| compound | space group | method | energy separation between the two highest valence bands [eV] |
|---|---|---|---|
| C4H8BNaO4 | C2/c | r²SCAN+rVV10 | 0.31 |